Computed values

Within r²SCAN+U+rVV10, Cs3KMn2Cl8 (space group P-3m1) is found to have a Cs 5p electron count per atom (filled states) of 6.0, a band center ε_5p − E_VBM of occupied Cs states of -6.76 eV, a K 3p electron count per atom (filled states) of 6.0, a band center ε_3p − E_VBM of occupied K states of -11.71 eV, a Mn 3d electron count per atom (filled states) of 5.2 and a band center ε_3d − E_VBM of occupied Mn states of -2.25 eV.
Within r2SCAN, BaIn6Ga2 (space group P4/mmm, tetragonal) is found to have a Ga 4s electron count per atom (filled states) of 1.2, a Ga 4s-band center vs. EF (occupied states) of -6.23 eV, a Ga 4p electron count per atom (filled states) of 2.4 and a Ga 4p-band center vs. EF (occupied states) of -2.89 eV.
KHIF (space group Cm, monoclinic) was studied in r²SCAN+rVV10, where its F 2p electron count per atom (filled states) equals 5.6 and its band center ε_2p − E_VBM of occupied F states equals -5.45 eV.
Pd5PtSb2 (space group Pbam) was studied in r2SCAN, where its Pd 4d electron count per atom (filled states) equals 9.4, its Pd 4d-band center vs. EF (occupied states) equals -3.14 eV, its Pt 5d electron count per atom (filled states) equals 9.1, its Pt 5d-band center vs. EF (occupied states) equals -3.47 eV, its Sb 5s electron count per atom (filled states) equals 1.6 and its Sb 5s-band center vs. EF (occupied states) equals -10.23 eV.
Within r²SCAN+U, YAg2CuF8 (space group P-1) is found to have a F 2p electron count per atom (filled states) of 5.6 and a F 2p-band center vs. EF (occupied states) of -3.92 eV.
magnesium aluminium oxide (space group R3m, rhombohedral) was studied in r2SCAN, where its Al 3p electron count per atom (filled states) equals 0.7, its band center ε_3p − E_VBM of occupied Al states equals -3.58 eV, its O 2p electron count per atom (filled states) equals 5.3 and its band center ε_2p − E_VBM of occupied O states equals -2.34 eV.
AuRhSnSe3 (space group Cmcm, orthorhombic) was studied in r2SCAN, where its Sn 5p electron count per atom (filled states) equals 2.1, its Se 4p electron count per atom (filled states) equals 4.4 and its Se 4p-band center vs. EF (occupied states) equals -3.58 eV.
C2H10Cl2N2O (space group P2_1/c, monoclinic) was studied in r²SCAN+rVV10, where its C 2p electron count per atom (filled states) equals 2.8, its band center ε_2p − E_VBM of occupied C states equals -5.06 eV, its H 1s electron count per atom (filled states) equals 0.5, its band center ε_1s − E_VBM of occupied H states equals -6.07 eV, its O 2p electron count per atom (filled states) equals 4.8 and its band center ε_2p − E_VBM of occupied O states equals -3.66 eV.